crystal; case; method; remark; segregation energy at the most stable site, relative to a substitutional site in bulk Cu (negative = favorable segregation) [eV]
fcc Cu Σ3(111)[1-10] symmetrical tilt grain boundary with Ti solute; 0.66 nm² per solute atom; RPBE; the same calculation in r2SCAN missed its lab check; 0.01